DFT-PBEsol run on PbAl4Sb4S in R3m finished: volume = 30.2 Å³ per atom
DFT-r2SCAN run on ordered Ga0.625Al0.375Sb0.25As0.75 in Amm2 finished: volume = 24.3 Å³ per atom